formula	space group	functional	remark	mixing energy relative to MgZnSe$_{2}$ and CaZnSe$_{2}$ in the Cmmm structure [meV per atom]
CaMgZn$_{2}$Se$_{4}$	Amm2	DFT-PBEsol	doubtful: the cell and its end members may not have kept one structure	12.48